DFT results

FeNiB (Ima2) / r²SCAN / rigidity modulus: 107 GPa / tensile modulus: 281 GPa / Poisson's ratio (μ): 0.31 / volumetric mass density: 7.80 g/cc / bulk modulus of elasticity: 251 GPa / universal elastic anisotropy index: 0.27